Calculated properties

| Compound | Space group | Theory | Remark | Result |
|---|---|---|---|---|
| trigonal Ga2Al4P3As3 | P3m1, trigonal | mBEEF | - | hole conductivity effective mass (directional harmonic mean) 0.347 m_0 |
| monoclinic Rb2Pb2S3 | C2/m, monoclinic | r2SCAN meta-GGA | doubtful | hole conductivity effective mass (directional harmonic mean) 0.545 m_0 |
| cubic Cs3SO4Br | P-43m, cubic | vdW-DF2 | doubtful | hole conductivity effective mass (directional harmonic mean) 5.091 m_0 |
| monoclinic CsRbIn2I4 | C2, monoclinic | TASK | - | hole conductivity effective mass (directional harmonic mean) 0.745 m_0 |
| tetragonal MgZn2Se3 | P-4m2, tetragonal | r2SCAN meta-GGA | - | hole conductivity effective mass (directional harmonic mean) 0.453 m_0 |
| monoclinic CsLiMgTe2 | C2/m, monoclinic | r2SCAN meta-GGA | doubtful | hole conductivity effective mass (directional harmonic mean) 0.723 m_0 |
| monoclinic YAgS2 | C2, monoclinic | r2SCAN meta-GGA | - | hole conductivity effective mass (directional harmonic mean) 0.637 m_0 |
| FrAuS | Cmcm | r2SCAN meta-GGA | - | hole conductivity effective mass (directional harmonic mean) 0.361 m_0 |
| rhombohedral Na2ZrCl6 | R-3, rhombohedral | DFT-LDA | - | hole conductivity effective mass (directional harmonic mean) 0.951 m_0; G_VRH 11.00 GPa; polycrystalline Young's modulus (Hill) 28.19 GPa; elastic stiffness c11 40.88 GPa; elastic stiffness c12 16.18 GPa |
| cubic ScAlF6 | Fm-3m, cubic | r²SCAN+D3(BJ) | doubtful | hole conductivity effective mass (directional harmonic mean) 2.986 m_0 |
| trigonal CaSn2Se3 | P-3m1, trigonal | GGA-PBEsol | doubtful: the gap is so narrow that the bands may be inverted | hole conductivity effective mass (directional harmonic mean) 0.152 m_0 |
| tetragonal SrLiSF | P4/nmm, tetragonal | BEEF-vdW | - | hole conductivity effective mass (directional harmonic mean) 1.064 m_0; G_VRH 29.94 GPa; polycrystalline Young's modulus (Hill) 74.37 GPa; elastic stiffness c11 106.1 GPa; elastic stiffness c12 14.56 GPa |
| tetragonal Na2RbPS4 | I-42m, tetragonal | SG4 | - | hole conductivity effective mass (directional harmonic mean) 1.590 m_0; G_VRH 9.63 GPa; polycrystalline Young's modulus (Hill) 25.34 GPa; elastic stiffness c11 49.20 GPa; elastic stiffness c12 15.96 GPa |
| rhombohedral NaScBi2O6 | R3, rhombohedral | GGA-PBEsol | doubtful | hole conductivity effective mass (directional harmonic mean) 1.684 m_0 |
| rhombohedral Zn5SSe3Te | R3m, rhombohedral | GGA-PBEsol | - | hole conductivity effective mass (directional harmonic mean) 0.248 m_0; G_VRH 28.44 GPa; polycrystalline Young's modulus (Hill) 74.17 GPa; elastic stiffness c11 107.6 GPa; elastic stiffness c12 43.11 GPa |
| orthorhombic Rb3KI4 | Cmmm, orthorhombic | GGA-PBEsol | - | hole conductivity effective mass (directional harmonic mean) 1.034 m_0; G_VRH 5.46 GPa; polycrystalline Young's modulus (Hill) 14.11 GPa; Poisson's ratio (Voigt–Reuss–Hill average) 0.292; polycrystalline P-wave velocity 2.293 km s⁻¹ |
| triclinic Co4Sb3AsS4 | P1, triclinic | r2SCAN meta-GGA | doubtful | hole conductivity effective mass (directional harmonic mean) 0.539 m_0 |
| SiGe9 | Cm | GGA-PBEsol | doubtful: the gap is so narrow that the bands may be inverted | hole conductivity effective mass (directional harmonic mean) 0.036 m_0 |
| orthorhombic Mg3HfZr2Ir3Al3 | Imm2, orthorhombic | r2SCAN meta-GGA | doubtful | hole conductivity effective mass (directional harmonic mean) 0.608 m_0 |
| rhombohedral MgZn3Ge2O8 | R-3m, rhombohedral | HLE16 | - | hole conductivity effective mass (directional harmonic mean) 1.518 m_0 |
| rhombohedral GaSbO3 | R3m, rhombohedral | r2SCAN meta-GGA | - | hole conductivity effective mass (directional harmonic mean) 1.596 m_0 |
| SrLa2S2H4 | I4/mmm | PBEsol+D3(BJ)+SOC | - | hole conductivity effective mass (directional harmonic mean) 0.387 m_0; G_VRH 47.48 GPa; polycrystalline Young's modulus (Hill) 116.7 GPa; elastic stiffness c11 155.7 GPa; elastic stiffness c12 52.41 GPa |
| orthorhombic ZnGa2O4 | Cmcm, orthorhombic | r²SCAN+D3(BJ)-ATM | - | hole conductivity effective mass (directional harmonic mean) 1.393 m_0 |
| monoclinic HgScOSe | C2/m, monoclinic | GGA-PBEsol | - | hole conductivity effective mass (directional harmonic mean) 0.554 m_0; G_VRH 25.94 GPa; polycrystalline Young's modulus (Hill) 66.25 GPa; Poisson's ratio (Voigt–Reuss–Hill average) 0.277; polycrystalline P-wave velocity 3.317 km s⁻¹ |
| tetragonal NaSr2AsO | P4/mmm, tetragonal | DFT-LDA | - | hole conductivity effective mass (directional harmonic mean) 0.160 m_0 |
| tetragonal In2SnF4 | I4/mmm, tetragonal | DFT-LDA | doubtful: the gap is so narrow that the bands may be inverted | hole conductivity effective mass (directional harmonic mean) 1.093 m_0 |
| ZnMg4Se2Te3 | I-4m2 | GGA-PBEsol | - | hole conductivity effective mass (directional harmonic mean) 0.444 m_0; G_VRH 14.83 GPa; polycrystalline Young's modulus (Hill) 39.88 GPa; elastic stiffness c11 68.26 GPa; elastic stiffness c12 24.34 GPa |
| monoclinic CaMgRb2I6 | Pm, monoclinic | MVS | doubtful | hole conductivity effective mass (directional harmonic mean) 1.449 m_0 |
| monoclinic Mg2Zn3Se3TeS | Cm, monoclinic | r2SCAN meta-GGA | doubtful | hole conductivity effective mass (directional harmonic mean) 0.622 m_0 |
| InGaAl3N5 | R3m | GGA-PBEsol | - | hole conductivity effective mass (directional harmonic mean) 0.652 m_0; G_VRH 93.56 GPa; polycrystalline Young's modulus (Hill) 239.3 GPa; elastic stiffness c11 329.6 GPa; elastic stiffness c12 110.2 GPa |
| monoclinic AgZnInS3 | Cm, monoclinic | GGA-PBEsol | doubtful | hole conductivity effective mass (directional harmonic mean) 0.976 m_0 |
| monoclinic Ag2MgSiO4 | C2/m, monoclinic | r2SCAN meta-GGA | doubtful | hole conductivity effective mass (directional harmonic mean) 1.048 m_0 |